First-principles data

Crystal	Symmetry	Case	Method	Ionization energy [eV]
beta-lithium vanadyl phosphate	-	(1 0 1)-oriented surface, O-terminated, with a half-occupied layer of Li and VO2 beneath, from the bulk band edges	r2SCAN+U	5.97
double perovskite barium indium tantalate	-	(1 0 0)-oriented surface, O-terminated, with 2 Ba beneath, from the bulk band edges	DFT (r2SCAN)	4.21
cubic Sr6ZrO8	Fm-3m, No. 225	(1 0 0)-oriented surface, Sr2ZrO4-terminated, with O beneath, from the bulk band edges	DFT (r2SCAN)	4.60
monoclinic PtGeSeS2	C2/m, No. 12	(1 0 0)-oriented surface, S-terminated, with PtS beneath, from the bulk band edges	hybrid DFT (HSE06)	6.25